Computed values

We ran PBE0-D3(BJ)//ωB97X-D3(BJ) on the gas-phase ion-pair formation e⁻ + TaHCl → TaCl⁺ + H⁻ + e⁻ (remark: not checked against measurements; a ground state's spin is unsure) and found that its 0 K thermochemical threshold energy is 9.70 eV.